Q: What does DFT (PBEsol) give for a (100)-oriented slab of CoFe2Ni2Pd (about 11 Å thick (on the ordered crystal's own axes), with Ir for the outermost Ni)?
A: The mean nearest-neighbour distance is 2.406 Å, the out-of-plane distance between the outermost atoms is 10.05 Å and the first-neighbor distance from a substitutional site to the film's host atoms is 2.458 Å.